At the MACE-MPA-0 (machine-learned potential) level, Lu2SbO2 (I4/mmm, No. 139) (remark: without LO-TO splitting) shows a maximum zone-center phonon frequency (no LO-TO splitting) of 517 cm⁻¹.

According to rVV10, C6H3F3 (C2/c, No. 15) (pressurized to 4.5 GPa) (remark: without LO-TO splitting) has a maximum zone-center phonon frequency (no LO-TO splitting) of 3218 cm⁻¹.

According to SevenNet-l3i5 (machine-learned potential), Pb5ZnS3Te3 (P3m1, No. 156) (remark: without LO-TO splitting) has a maximum zone-center phonon frequency (no LO-TO splitting) of 213 cm⁻¹.

According to PET-MAD-S 1.6 (machine-learned potential), IrSb (F-43m) (remark: without LO-TO splitting) has a maximum zone-center phonon frequency (no LO-TO splitting) of 214 cm⁻¹.

At the MACE-MPA-0+D3(BJ) (machine-learned potential) level, ZnHgSSe (P3m1, No. 156) (biaxially strained by -4.5% in the (10-10) plane, cell otherwise fixed) (remark: without LO-TO splitting) shows a maximum zone-center phonon frequency (no LO-TO splitting) of 342 cm⁻¹.

According to PBEsol, Sc4ZrLi5 (P4/mmm) (remark: without LO-TO splitting) has a maximum zone-center phonon frequency (no LO-TO splitting) of 383 cm⁻¹.

At the PET-MAD-S 1.6 (machine-learned potential) level, Hf2Pb2C (R-3m) (remark: without LO-TO splitting) shows a maximum zone-center phonon frequency (no LO-TO splitting) of 556 cm⁻¹.

According to PBEsol, Fe5GaSn2 (I4/mmm, No. 139) (remark: without LO-TO splitting) has a maximum zone-center phonon frequency (no LO-TO splitting) of 293 cm⁻¹.

According to PBEsol, NaGaGeSe4 (I-4, No. 82) (remark: without LO-TO splitting) has a maximum zone-center phonon frequency (no LO-TO splitting) of 279 cm⁻¹.

At the PBEsol level, HfNb4 (C2/m, No. 12) (remark: without LO-TO splitting) shows a maximum zone-center phonon frequency (no LO-TO splitting) of 177 cm⁻¹.

According to PET-MAD-S 1.6 (machine-learned potential), Ag5Cd2 (P-1, No. 2) (remark: without LO-TO splitting) has a maximum zone-center phonon frequency (no LO-TO splitting) of 139 cm⁻¹.

According to SevenNet-l3i5 (machine-learned potential), Mg3WCu12 (P4/mmm) (remark: without LO-TO splitting) has a maximum zone-center phonon frequency (no LO-TO splitting) of 318 cm⁻¹.